According to harmonic transition-state theory on rev-vdW-DF2, c-[CCCHCHCHCH]* + O* → c-[CCCCHCHCH]* + OH* on Rh(211) (remark: this method missed its lab check on barriers) has a log10 of the forward rate constant in s⁻¹ (200 °C, per site at unit coverages) of -2.4, a log10 of the forward rate constant in s⁻¹ (300 °C, per site at unit coverages) of 0.4, a log10 of the forward rate constant in s⁻¹ (400 °C, per site at unit coverages) of 2.4 and a log10 of the backward rate constant in s⁻¹ (300 °C, per site at unit coverages) of 1.2.